DFT results

1. tetragonal PbTiO₃(001) film (space group P4mm) between two short-circuited RuO₂-terminated SrRuO₃(001) electrodes, 17 cation planes thick, ending in PbO, at -2% biaxial strain, cubic perovskite SrRuO3 strained to fit the film, abrupt single-domain model, planes counted from the interface that the polarization points away from: r2SCAN+rVV10 (remark: not checked against measurements) DOS(E_F) of cation plane 13 0.00021 per eV per cation, DOS(E_F) of cation plane 14 0.011 per eV per cation, DOS(E_F) of cation plane 15 0.0041 per eV per cation, DOS(E_F) of cation plane 16 0.21 per eV per cation, DOS(E_F) of cation plane 17 0.13 per eV per cation
2. tetragonal P4mm BaTiO₃(001) ferroelectric capacitor with Pt(001) electrodes under short-circuit boundary conditions, 25 cation planes thick, ending in TiO2, fcc Pt strained to fit the film, abrupt single-domain model, planes counted from the interface that the polarization points away from: r2SCAN+rVV10 (remark: not checked against measurements) DOS(E_F) of cation plane 13 0.0021 per eV per cation, DOS(E_F) of cation plane 14 6.9e-05 per eV per cation, DOS(E_F) of cation plane 15 0.0083 per eV per cation, DOS(E_F) of cation plane 16 0.00022 per eV per cation, DOS(E_F) of cation plane 17 0.025 per eV per cation, DOS(E_F) of cation plane 18 0.00056 per eV per cation